Simulation summary

a Si dangling bond (backed by one Ge, one O and one Si) near the interface of HfO2/SiO2 on Si0.75Ge0.25(001) strained to Si, 0.6 Å into the Si0.75Ge0.25 from interface 1, the upper (001) face of Si0.75Ge0.25 against SiO2, total charge +1, reaction: Si-H → H in one of that atom's back bonds
functional: hybrid DFT (HSE06)
remark: one path at one site in one model; the end is hardly a minimum; this method missed its lab check
final-state energy relative to the neutral passivated site and a hole at the Si0.75Ge0.25 valence-band maximum: 2.05 eV